Simulation summary

compound  system  functional  remark  result
isolated neutral P–Kr atom pair  screened-to-unscreened ratio of the internuclear potential, for the lowest state found  scalar-relativistic r2SCAN  not checked against measurements  screening function at an interatomic distance of 1.1 Å 0.0109; screening function at an interatomic distance of 1.2 Å 0.00801; screening function at an interatomic distance of 1.3 Å 0.00582; screening function at an interatomic distance of 1.4 Å 0.00420; screening function at an interatomic distance of 1.5 Å 0.00304; screening function at an interatomic distance of 1.6 Å 0.00221
an isolated pair of neutral O and Y atoms  lowest electronic state found, the interaction energy over the bare nuclei's repulsion  scalar-relativistic r2SCAN  not checked against measurements  screening function at an interatomic distance of 1 Å 0.00857; screening function at an interatomic distance of 1.1 Å 0.00488; screening function at an interatomic distance of 1.2 Å 0.00235; screening function at an interatomic distance of 1.3 Å 0.000543; screening function at an interatomic distance of 1.4 Å -0.000772; screening function at an interatomic distance of 1.5 Å -0.00172
isolated neutral Y–Cd atom pair  screened-to-unscreened ratio of the internuclear potential, for the lowest state found  scalar-relativistic r2SCAN  not checked against measurements  screening function at an interatomic distance of 0.7 Å 0.0244; screening function at an interatomic distance of 0.8 Å 0.0167; screening function at an interatomic distance of 0.9 Å 0.0114; screening function at an interatomic distance of 1 Å 0.00794; screening function at an interatomic distance of 1.1 Å 0.00566; screening function at an interatomic distance of 1.2 Å 0.00410
isolated neutral Ne–Tc atom pair  screened-to-unscreened ratio of the internuclear potential, for the lowest state found  scalar-relativistic r2SCAN  not checked against measurements; r2SCAN's free Tc atom has a configuration that isn't the lowest in CCSD(T)  screening function at an interatomic distance of 2.4 Å 0.000109; screening function at an interatomic distance of 2.6 Å 5.87e-05; screening function at an interatomic distance of 2.8 Å 3.05e-05
isolated neutral Cu–Sn atom pair  screened-to-unscreened ratio of the internuclear potential, for the lowest state found  scalar-relativistic r2SCAN  not checked against measurements  screening function at an interatomic distance of 1.3 Å 0.00238; screening function at an interatomic distance of 1.4 Å 0.00159; screening function at an interatomic distance of 1.5 Å 0.00104; screening function at an interatomic distance of 1.6 Å 0.000649; screening function at an interatomic distance of 1.8 Å 0.000154; screening function at an interatomic distance of 2 Å -9.61e-05
isolated neutral Lu–Au atom pair  screened-to-unscreened ratio of the internuclear potential, for the lowest state found  scalar-relativistic r2SCAN  not checked against measurements  screening function at an interatomic distance of 1 Å 0.00359; screening function at an interatomic distance of 1.1 Å 0.00243; screening function at an interatomic distance of 1.2 Å 0.00165; screening function at an interatomic distance of 1.3 Å 0.00113; screening function at an interatomic distance of 1.4 Å 0.000765; screening function at an interatomic distance of 1.5 Å 0.000510
isolated neutral Si–Cl atom pair  screened-to-unscreened ratio of the internuclear potential, for the lowest state found  scalar-relativistic r2SCAN  not checked against measurements  screening function at an interatomic distance of 0.125 Å 0.434; screening function at an interatomic distance of 0.15 Å 0.381; screening function at an interatomic distance of 0.2 Å 0.294; screening function at an interatomic distance of 0.25 Å 0.231; screening function at an interatomic distance of 0.3 Å 0.187; screening function at an interatomic distance of 0.35 Å 0.158
isolated neutral S–Br atom pair  screened-to-unscreened ratio of the internuclear potential, for the lowest state found  scalar-relativistic r2SCAN  not checked against measurements  screening function at an interatomic distance of 1.8 Å -0.000250; screening function at an interatomic distance of 2 Å -0.000648
isolated neutral Si–In atom pair  screened-to-unscreened ratio of the internuclear potential, for the lowest state found  scalar-relativistic r2SCAN  not checked against measurements  screening function at an interatomic distance of 2 Å -2.51e-05; screening function at an interatomic distance of 2.2 Å -0.000374
isolated neutral P–Cu atom pair  screened-to-unscreened ratio of the internuclear potential, for the lowest state found  scalar-relativistic r2SCAN  not checked against measurements  screening function at an interatomic distance of 0.5 Å 0.0669; screening function at an interatomic distance of 0.6 Å 0.0465; screening function at an interatomic distance of 0.7 Å 0.0307; screening function at an interatomic distance of 0.8 Å 0.0199; screening function at an interatomic distance of 0.9 Å 0.0131; screening function at an interatomic distance of 1 Å 0.00889
isolated neutral Ni–Ga atom pair  screened-to-unscreened ratio of the internuclear potential, for the lowest state found  scalar-relativistic r2SCAN  not checked against measurements  screening function at an interatomic distance of 0.25 Å 0.181; screening function at an interatomic distance of 0.3 Å 0.141; screening function at an interatomic distance of 0.35 Å 0.112; screening function at an interatomic distance of 0.4 Å 0.0862; screening function at an interatomic distance of 0.45 Å 0.0669; screening function at an interatomic distance of 0.5 Å 0.0530
an isolated pair of neutral S and Rb atoms  lowest electronic state found, the interaction energy over the bare nuclei's repulsion  scalar-relativistic r2SCAN  not checked against measurements  screening function at an interatomic distance of 1.1 Å 0.0104; screening function at an interatomic distance of 1.2 Å 0.00748; screening function at an interatomic distance of 1.3 Å 0.00534; screening function at an interatomic distance of 1.4 Å 0.00383; screening function at an interatomic distance of 1.5 Å 0.00278; screening function at an interatomic distance of 1.6 Å 0.00197
isolated neutral Sr–Os atom pair  screened-to-unscreened ratio of the internuclear potential, for the lowest state found  scalar-relativistic r2SCAN  not checked against measurements; lacks spin-orbit coupling, which matters here  screening function at an interatomic distance of 1.8 Å 0.000125; screening function at an interatomic distance of 2 Å -1.64e-05; screening function at an interatomic distance of 2.2 Å -7.29e-05
isolated neutral Ne–Nb atom pair  screened-to-unscreened ratio of the internuclear potential, for the lowest state found  scalar-relativistic r2SCAN  not checked against measurements  screening function at an interatomic distance of 0.5 Å 0.0714; screening function at an interatomic distance of 0.6 Å 0.0480; screening function at an interatomic distance of 0.7 Å 0.0319; screening function at an interatomic distance of 0.8 Å 0.0218; screening function at an interatomic distance of 0.9 Å 0.0155; screening function at an interatomic distance of 1 Å 0.0114
isolated neutral Ge–I atom pair  screened-to-unscreened ratio of the internuclear potential, for the lowest state found  scalar-relativistic r2SCAN  not checked against measurements  screening function at an interatomic distance of 0.7 Å 0.0235; screening function at an interatomic distance of 0.8 Å 0.0163; screening function at an interatomic distance of 0.9 Å 0.0113; screening function at an interatomic distance of 1 Å 0.00784; screening function at an interatomic distance of 1.1 Å 0.00557; screening function at an interatomic distance of 1.2 Å 0.00402
isolated neutral Ru–Ba atom pair  screened-to-unscreened ratio of the internuclear potential, for the lowest state found  scalar-relativistic r2SCAN  not checked against measurements  screening function at an interatomic distance of 1.4 Å 0.00147; screening function at an interatomic distance of 1.5 Å 0.000906; screening function at an interatomic distance of 1.6 Å 0.000515; screening function at an interatomic distance of 1.8 Å 6.85e-05; screening function at an interatomic distance of 2 Å -0.000108; screening function at an interatomic distance of 2.2 Å -0.000175
an isolated pair of neutral F and La atoms  lowest electronic state found, the interaction energy over the bare nuclei's repulsion  scalar-relativistic r2SCAN  not checked against measurements; the basis may hold a barely bound electron too tightly  screening function at an interatomic distance of 0.35 Å 0.120
isolated neutral Ar–Mn atom pair  screened-to-unscreened ratio of the internuclear potential, for the lowest state found  scalar-relativistic r2SCAN  not checked against measurements  screening function at an interatomic distance of 1.1 Å 0.00827; screening function at an interatomic distance of 1.2 Å 0.00614; screening function at an interatomic distance of 1.3 Å 0.00457; screening function at an interatomic distance of 1.4 Å 0.00341; screening function at an interatomic distance of 1.5 Å 0.00257; screening function at an interatomic distance of 1.6 Å 0.00188
an isolated pair of neutral Si and Ir atoms  lowest electronic state found, the interaction energy over the bare nuclei's repulsion  scalar-relativistic r2SCAN  not checked against measurements  screening function at an interatomic distance of 0.6 Å 0.0327; screening function at an interatomic distance of 0.7 Å 0.0225; screening function at an interatomic distance of 0.8 Å 0.0157
isolated neutral Al–As atom pair  screened-to-unscreened ratio of the internuclear potential, for the lowest state found  scalar-relativistic r2SCAN  not checked against measurements  screening function at an interatomic distance of 1.8 Å 8.72e-05; screening function at an interatomic distance of 2 Å -0.000486; screening function at an interatomic distance of 2.2 Å -0.000777
isolated neutral V–Xe atom pair  screened-to-unscreened ratio of the internuclear potential, for the lowest state found  scalar-relativistic r2SCAN  not checked against measurements; r2SCAN's free V atom has a configuration that isn't the lowest in CCSD(T)  screening function at an interatomic distance of 2.8 Å 7.94e-06; screening function at an interatomic distance of 3 Å -3.14e-06
isolated neutral S–Kr atom pair  screened-to-unscreened ratio of the internuclear potential, for the lowest state found  scalar-relativistic r2SCAN  not checked against measurements  screening function at an interatomic distance of 0.5 Å 0.0697; screening function at an interatomic distance of 0.6 Å 0.0468; screening function at an interatomic distance of 0.7 Å 0.0334; screening function at an interatomic distance of 0.8 Å 0.0250; screening function at an interatomic distance of 0.9 Å 0.0189; screening function at an interatomic distance of 1 Å 0.0141
isolated neutral Si–Te atom pair  screened-to-unscreened ratio of the internuclear potential, for the lowest state found  scalar-relativistic r2SCAN  not checked against measurements  screening function at an interatomic distance of 1.2 Å 0.00637; screening function at an interatomic distance of 1.3 Å 0.00461; screening function at an interatomic distance of 1.4 Å 0.00320; screening function at an interatomic distance of 1.5 Å 0.00208; screening function at an interatomic distance of 1.6 Å 0.00118; screening function at an interatomic distance of 1.8 Å -2.7e-05
an isolated pair of neutral V and W atoms  lowest electronic state found, the interaction energy over the bare nuclei's repulsion  scalar-relativistic r2SCAN  not checked against measurements; r2SCAN's free V atom has a configuration that isn't the lowest in CCSD(T); lacks spin-orbit coupling, which matters here  screening function at an interatomic distance of 1.6 Å 2.91e-05; screening function at an interatomic distance of 1.8 Å -0.000163; screening function at an interatomic distance of 2 Å -0.000212